Simulation summary

HSE06 predicts that GeSi7 [P-43m, no. 215] (temperature: 300) has a HSE06 κ_ph(300 K) along the crystallographic c axis from the Peierls–Boltzmann equation of 70.88 W m-1 K-1.

HSE06 predicts that SrGeTeO6 [P312, no. 149] (temperature: 300) has a HSE06 κ_ph(300 K) along the crystallographic c axis from the Peierls–Boltzmann equation of 5.49 W m-1 K-1.